First-principles data

Q: What does DFT (PBEsol) give for orthorhombic MgGePAs (space group I2₁2₁2₁, No. 24)?
A: The compression modulus is 62 GPa.